Simulation summary

Formula, Space group, System, Method, Result
SrMgCuGa2, Imm2, -, r2SCAN, number of 3d electrons per copper atom in filled states 9.8; mean energy of the filled copper 3d states measured from the Fermi level -3.07 eV; number of 4s electrons per gallium atom in filled states 1.4; mean energy of the filled gallium 4s states measured from the Fermi level -6.07 eV; number of 4p electrons per gallium atom in filled states 2.8; mean energy of the filled gallium 4p states measured from the Fermi level -2.22 eV
AlSe, P63/mmc, -, r²SCAN + SOC, magnitude of the valence-band spin splitting 0.00 meV; valence-band spin-splitting coefficient α 0.00 eV Å; spin-orbit-induced spin splitting in the conduction band 0.00 meV; conduction-band spin-splitting coefficient α 0.00 eV Å
C7H10AgClN2O4, P-1, -, r²SCAN+rVV10, conduction-band effective mass 8.70 m₀
IrPtGe6S2, P-1, -, r2SCAN, main component V_zz of the EFG tensor at S -4.90 ×10²¹ V/m²; sulfur electric field gradient (EFG) asymmetry parameter 0.24; size of the S NMR quadrupolar coupling C_Q 8.22 MHz; maximum sulfur nuclear quadrupole resonance (NQR) frequency 4.15 MHz
Ba2CeFeO6, Fm-3m, -, r²SCAN+U, number of 3d electrons per iron atom in filled states 5.6; mean energy of the filled iron 3d states measured from the Fermi level -5.99 eV; number of 2p electrons per oxygen atom in filled states 5.0; mean energy of the filled oxygen 2p states measured from the Fermi level -2.42 eV
Ba2TcF8, C2/m, -, r²SCAN shifted to the HSE06 gap, RI at 589 nm (along b) 1.51; refractive index at 589 nm at 30° to the c axis 1.53; 589 nm refractive index along an indicatrix axis inclined at 10° to a 1.55
SrAuIn, P-6m2, -, r2SCAN, formation energy per atom -0.7 eV per atom
C4H7ONICl, P-1, -, r²SCAN+rVV10, second-order elastic constant C44 6.2 GPa; second-order elastic constant C55 8.7 GPa; second-order elastic constant C66 10.5 GPa; second-order elastic constant C14 2.4 GPa; second-order elastic constant C15 -4.9 GPa; second-order elastic constant C16 -6.0 GPa
Ru4ZnSi3, P4/mmm, -, r2SCAN, Fermi-level density of states 0.44 per eV per atom
Y5Sb4Te, Immm, 121Sb Mössbauer spectrum, r²SCAN+rVV10, average isomer shift relative to InSb 1.58 mm/s
Sc11In9Ga4, Cmmm, -, r2SCAN, Fermi-level density of states 0.40 per eV per atom
C15 ThIr2, -, -, r2SCAN, number of 6d electrons per thorium atom in filled states 2.8; mean energy of the filled thorium 6d states measured from the Fermi level -3.33 eV; number of 5f electrons per thorium atom in filled states 0.7; mean energy of the filled thorium 5f states measured from the Fermi level -2.18 eV; number of 5d electrons per iridium atom in filled states 7.9; mean energy of the filled iridium 5d states measured from the Fermi level -3.10 eV
RbCoRuF6, P-1, -, HSE06, largest sphere-integrated Co moment magnitude 2.63 Bohr magnetons; largest sphere-integrated Ru moment magnitude 0.65 Bohr magnetons
Sc4CoCu2, Cmmm, -, r2SCAN, Sc 3d projected DOS at the Fermi level (states/eV per Sc atom) 0.50; Co 3d projected DOS at the Fermi level (states/eV per Co atom) 0.17; Cu 3d projected DOS at the Fermi level (states/eV per Cu atom) 0.076
MgAgZn2, P4mm, -, r2SCAN, L* (CIELAB colour) 92; redness (a*) -2; b* -1; chroma C* 2
Sr2Ca(BO3)2, C2/m, -, r²SCAN shifted to the HSE06 gap, refractive index at 589 nm at 9° to the c axis 1.69; RI at 589 nm (along b) 1.74; principal refractive index at 589 nm (axis close to the bc-plane normal) 1.76
Zn3Ga, Pm-3m, -, r2SCAN, average partial charge on zinc by Bader partitioning 0.04 e; average partial charge on gallium by Bader partitioning -0.12 e
CaZnOS, Pca21, -, r²SCAN + SOC, magnitude of the valence-band spin splitting 0.00 meV; spin-orbit-induced spin splitting in the conduction band 0.00 meV
ludwigite Ni2MnO2(BO3), -, -, r²SCAN+U shifted to the HSE06 gap, refractive index along the a axis at 589 nm 2.15; RI at 589 nm (along b) 1.99; refractive index at 589 nm for light polarized along c 2.21
Sc2MgPt3, P4/mmm, -, r2SCAN, "unscreened free-carrier plasma energy ħω_p 6.89 eV; minimum principal-axis bare plasma energy ħω_p,min 6.70 eV; lowest plasmon energy ħω_pl 11.64 eV; negative of the ratio of the real to the imaginary part of the permittivity at 633 nm 0.90; percentage of solar radiation absorbed by an opaque slab 32 %; visible light transmittance of a 10 nm film 42 %"
RhRuO4, I41md, -, r2SCAN, formation energy per atom -1.1 eV per atom
LiLa3SiS7, P63, -, r2SCAN, number of 5d electrons per lanthanum atom in filled states 1.7; number of 4f electrons per lanthanum atom in filled states 0.2; centroid of the occupied La 4f PDOS (E_VBM = 0) -1.35 eV; number of 3p electrons per silicon atom in filled states 2.2; number of 3p electrons per sulfur atom in filled states 4.8; centroid of the occupied S 3p PDOS (E_VBM = 0) -1.99 eV
VFeRu, P-3m1, -, r2SCAN, magnetic moment at the V site -0.36 Bohr magnetons; magnetic moment at the Ru site 0.49 Bohr magnetons
PtAu2Sn4, C2/m, -, r2SCAN, worst-axis ρ_0λ 24.4 ×10⁻¹⁶ Ω m²